LAK on r²SCAN geometries predicts that an In atom (bonded to 5 O; 3.76 Å from the defect) at an O vacancy holding one H (charge -1; as H on metal; the missing O was bonded to 1 Ga and 2 Zn; nearest metals Zn at 1.6 Å, Ga at 1.7 Å, Zn at 2.1 Å, Zn at 2.8 Å and Zn at 3.7 Å) in amorphous InGaZnO4 of low density (5.24 g/cm³) (remark: such values missed their lab check, which had only other elements; a learned potential made the glass; it may ionize in a larger cell; metals trap two of the electrons, and in HSE06 such forms are almost never as stable as charge +1) has a quadrupole coupling C_Q of ¹¹⁵In of -197 MHz.